DFT results

Q: What does r2SCAN meta-GGA give for RhAsSe (#29) (with the lattice vectors of RhAsS)?
A: The mean nearest-neighbor separation is 2.387 angstrom and the mean distance d_avg of the 4 nearest atoms from the Se site is 2.433 angstrom.